First-principles data

compound & symmetry & case & method & volume per atom [Å³ per atom] \\
\hline
InNiPtMg & F$\bar{4}$3m & - & rSCAN & 15.6 \\
Cd$_{3}$MgSeTe$_{3}$ & P3m1 & -3.6% (0001) biaxial strain & r2SCAN meta-GGA & 31.8 \\